Simulation summary

bare Mo(110) vs. a-HfO2 (6.7 OH/nm²), initial uptake of MoCl5 after the inhibitor (dimethylamino)trimethylsilane (100 Pa; a layer with a one-molecule gap in each cell wherever it stays), precursor pressure at the surface 10 Pa | transition-state theory on optB88-vdW//r2SCAN+rVV10 (no better than guessing on published processes) (remark: r2SCAN+rVV10 missed its lab check on sticking probabilities; first steps on ideal surfaces, not a film's selectivity; one patch of a glass that a learned potential made; this approach missed its lab check on selectivity; uptake on Mo(110) may be too high) | log10 of the uptake rate on Mo(110) over that on HfO2 (250 °C) 0.0